DFT results

Crystal & Space group & System & Functional & Remark & IP [eV] \\
\hline
SnGe$_4$Se$_2$Te$_3$ & R3m, #160 & (11$\bar{2}$0) facet, 8.3 Å thin film & DFT (LDA) & - & 4.88 \\
ZrPbO$_4$ & I4$_1$/a, #88 & (110) facet, 7.4 Å thin film & DFT-r2SCAN & - & 6.51 \\
SrCuBiSe$_3$ & P2$_1$/m, #11 & (010) facet, 4.1 Å thin film & optB88-vdW & - & 4.77 \\
Si & P2$_1$/m, #11 & (010) facet, hydrogen-terminated film, 5.8 Å thick & N12-SX & - & 5.70 \\
Ra$_2$SrPo$_3$ & P$\bar{3}$m1, #164 & (10$\bar{1}$0) facet, 8.7 Å thin film & DFT-HSE06 & - & 4.61 \\
Ag$_2$GeSiS$_4$ & Pmn2$_1$, #31 & (110) facet, 10.3 Å thin film & DFT-r2SCAN & - & 5.72 \\
Cd2Mn3O8 & C2/m & (110) surface, 5.0 Å film & HISS & not the ground state & 7.52 \\
N$_2$S$_3$Cl$_2$ & - & substitutional Br on the S site (Br$_{\mathrm{S}}$) (site 3 of 3) in a sheet, 1 out of 15 & DFT-r2SCAN & doubtful & 6.06 \\